First-principles data

Ni_Hf defect in a free-standing 1T-HfS2 monolayer by hybrid DFT (HSE06) (remark: such sites, shapes and spins missed their lab check) -> total spin magnetisation (q = +2) 0.0 Bohr magnetons, shortest Ni–S bond length, charge state +2 2.26 Å, atomic charge of Ni by Bader partitioning, total charge +2 0.74 e, total spin magnetisation (q = +1) 1 Bohr magnetons, shortest Ni–S bond length, charge state +1 2.31 Å, atomic charge of Ni by Bader partitioning, total charge +1 0.83 e
missing O atom near the interface of amorphous Al2O3 with amorphous InGaZn4O7, z = 0.2 Å into a-Al2O3 (z = 0 at interface 1), bonding neighbors: 1 Al, 1 Ga, 2 Zn by hybrid DFT (HSE06) (remark: one site in one model) -> net magnetic moment (spin only) in charge state +1 1 Bohr magnetons, shortest Zn-Zn distance across the vacancy in charge state +1 2.69 Å, largest atomic Hirshfeld spin population, on Zn, charge state +1 0.26 Bohr magnetons
near-interface H interstitial in nitrided SiO2/4H-SiC on the polar faces, in amorphous SiO2, 1.2 Å from interface 2 (nitrided SiO2 on C-face 4H-SiC(000-1)), bonded to 1 N for q = +1 and 1 C for q = -1 by hybrid DFT (HSE06) (remark: one site in one model; its depth differs with its charge) -> net magnetic moment (spin only) in charge state +1 0.00 Bohr magnetons, shortest bond length of the H atom, to N, charge state +1 1.025 Å, IAO partial charge on H (charge state +1) 0.32 e
O vacancy near the interface of m-HfO2(001) on a-SiO2, 1.5 Å into monoclinic HfO2 from interface 1, site bonded to 3 Hf by hybrid DFT (HSE06) (remark: one site in one model) -> net magnetic moment (spin only) in charge state +1 1 Bohr magnetons, shortest Hf-Hf distance across the vacancy in charge state +1 3.50 Å, largest atomic Hirshfeld spin population, on Hf, charge state +1 0.35 Bohr magnetons